Computed values

crystal; symmetry; method; E_form [eV/atom]
Mo3B4; Immm; DFT (PBEsol); -0.49